Simulation summary

compound, space group, system, method, lowest q = 0 optical phonon frequency ν_opt (minus sign if imaginary) [cm⁻¹]
CaCoCu4O6, Pmm2, -, PET-OMat-S (machine-learned potential), 67.96
Hf2FePtSb2, I-42d, -, MACE-MPA-0 (machine-learned potential), 58.07
Ga4AlAsN6, R3, -, PET-OMat-S+D3(BJ) (machine-learned potential), -49.48
C4H12P10S8, P-1, pressurized to 2 GPa, rVV10, 50.65
Ga3Cd2, R-3m, -, MACE-MPA-0 (machine-learned potential), 47.50
TiRuO3, R-3m, -, DFT-PBEsol, -507.5
Hf2Ru3N5, I4/mmm, -, SevenNet-0 (machine-learned potential), -295.5
TaFe6Cd, P4/mmm, -, PET-OMat-S (machine-learned potential), 91.16
Rb2CaCl2Br2, I4/mmm, -, SevenNet-l3i5 (machine-learned potential), 31.42
Ca2Zr2N5, P4/mmm, -, SG4, 26.29
Fe8Co4GaGe3, P-43m, -, DFT-PBEsol, 113.9
Ta2Nb3Hg, Cmmm, -, MACE-MPA-0 (machine-learned potential), 60.34